Q: What does DFT (PBE) give for Co3 Ge1 Si2 Ti3 in P-62m, no. 189?
A: The DOS within ~0.2 eV of EF is 0.769 states/eV per atom, the spin polarization P close to the Fermi level is 1.63 % and the highest spin magnetic moment among all atomic sites is 0.061 Bohr magnetons.

Q: What does r2SCAN+rVV10 give for Br1 Sb1 Zn2 in P3m1, no. 156?
A: The DOS within ~0.2 eV of EF is 0.135 states/eV per atom.